Simulation summary

MnTi3O6 (I4_1/amd, No. 141) | r2SCAN | shear modulus of elasticity 54 GPa | E-modulus 145 GPa
OsIr (R-3m, No. 166) | r2SCAN | shear modulus of elasticity 278 GPa | E-modulus 678 GPa
CaSm2Ga2O7 (Cc, No. 9) | r2SCAN | shear modulus of elasticity 73.9 GPa | E-modulus 192 GPa
MoCo2Zn (Fm-3m, No. 225) | r2SCAN | shear modulus of elasticity 97 GPa | E-modulus 253 GPa
Rb2Sc6Se6S3 (P-31m) | r2SCAN | shear modulus of elasticity 21 GPa | E-modulus 53 GPa
LaMnSb2 (P4/nmm, No. 129) | r2SCAN | shear modulus of elasticity 40 GPa | E-modulus 99 GPa
Ti9Si5Te2 (P2_1/c, No. 14) | PBEsol | shear modulus of elasticity 84 GPa | E-modulus 208 GPa
Sc2Cr2C3 (C2/m, No. 12) | r2SCAN | shear modulus of elasticity 94 GPa | E-modulus 239 GPa
Ca4NiFeMo2O12 (P-1, No. 2) | r²SCAN+U | shear modulus of elasticity 70 GPa | E-modulus 182 GPa
YCu3S3 (R-3, No. 148) | r2SCAN | shear modulus of elasticity 38 GPa | E-modulus 100 GPa
Ti4PdZnGa10 (Pmmm) | r2SCAN | shear modulus of elasticity 70 GPa | E-modulus 175 GPa
NaCa3Mn4HSi8O23 (P1, No. 1) | r²SCAN+U | shear modulus of elasticity 52 GPa | E-modulus 131 GPa
cubic perovskite sodium tantalate | r2SCAN | shear modulus of elasticity 122 GPa | E-modulus 307 GPa
Al2Si7C7N2 (P3m1, No. 156) | r²SCAN+rVV10 | shear modulus of elasticity 180 GPa | E-modulus 426 GPa
Ba3GeO5 (P4/mmm, No. 123) | r2SCAN | shear modulus of elasticity 50 GPa | E-modulus 127 GPa
Cs5Cu3Sn2S8 (P1, No. 1) | r²SCAN+rVV10 | shear modulus of elasticity 7 GPa | E-modulus 17 GPa